DFT results

formula & case & theory & remark & log10(reaction probability per collision from the gas) at 300 °C, site blocking by the layer ignored \\
\hline
the reaction Ru(chd)(CO)3* → Ru(CO)3* + chd* on Ru(10-15) precovered with 11.8 H per nm² & 1.69 nm² cell, chd: 1,3-cyclohexadiene & harmonic transition-state theory on rev-vdW-DF2 & this method missed its lab check on clean surfaces' barriers; DFT didn't follow the whole path; may be too fast, as any rise to the separated fragments isn't counted & 0.0 \\